Calculated properties

Within mBEEF, monoclinic RbAgHgTe<sub>2</sub> [#12] is found to have a hole mass (harmonic mean over directions) of 0.203 m_e.
the (101) tetragonal Ag<sub>2</sub>CdI<sub>4</sub> surface [#121] (11.3 Å thick film) was studied in TASK, where its ionization energy equals 6.36 eV.
Within DFT-r2SCAN, the (11-20) 1T-PdSe<sub>2</sub> surface (3.8 Å thick film) is found to have a mean distance to the nearest neighbour of 2.380 Å, a distance between the film's outermost nuclei of 1.481 Å and a shortest distance between two atoms of 2.353 Å.
Within GW (G₀W₀@PBEsol), Cl at the F position in rhombohedral Sr<sub>3</sub>SeF<sub>3</sub> [#148] (1-in-12 replacement) is found to have a theoretical widest gap near the Fermi level of 2.221 eV and a theoretical gap between filled and empty levels of 1.871 eV.
Cu substituting for Fe (next to 4 Fe and 4 Ge) in Fe2CoGe [F-43m] (12.5% Cu) was studied in DFT-r2SCAN, where its density of states within about 0.4 eV of the Fermi level equals 0.504 states/eV per atom, its spin polarisation near the Fermi level equals -24.71 %, its net spin moment of the cell equals 22.23 μB and its largest spin moment on one atom equals 2.879 μB.
Within DFT-r2SCAN, the (100) tetragonal LaCu<sub>2</sub>P<sub>2</sub> surface [#139] (5.8 Å thick film) is found to have a density of states within about 0.2 eV of the Fermi level of 0.498 states/eV per atom.
The (010) surface of Ag2CuAl2 [Imm2] (5.6 Å film) was studied in DFT-HSE06, where its density of states within about 0.2 eV of the Fermi level equals 0.342 states/eV per atom.
tetragonal CoPd<sub>3</sub>Ni<sub>4</sub> [#139] was studied in DFT-PBEsol, where its elastic constant C13 equals 178.9 GPa, its elastic constant C33 equals 283.3 GPa, its elastic constant C44 equals 125.5 GPa, its largest spin moment on one atom equals 1.957 μB, its Poisson's ratio (Hill average) equals 0.314 and its longitudinal speed of sound in a polycrystal equals 5.656 km/s.